Task: estimate the r2SCAN+rVV10 result for t-ZrO2 (space group P42/nmc) co-doped with 3.12% Al and 3.12% Y on cation sites plus 1.56% compensating V_O per O site (stress-free, Zr30AlYO63 SQS supercell, one configuration).
Answer: volume per cation 33.53 Å³

Task: estimate the r2SCAN+rVV10 result for the ligand transfer F* + SiCl4 → Cl* + SiFCl3, which hands Cl to a top Al atom (originally bonded to 3 O and 3 F; already with 1 Cl in place of as many F) on F-terminated α-Al2O3(0001) (15.3 F/nm²) (1.37 nm² supercell) (remark: this method missed its lab check on barriers; a higher saddle may lie on the way; a surface atom is also pulled from its site).
Answer: activation barrier relative to the adsorbed state 2.84 eV, TS energy relative to separated reactants 2.52 eV, reverse activation barrier relative to the adsorbed products 0.95 eV and overall activation barrier including product desorption (maximum energy increase from any state to a subsequent one) 2.84 eV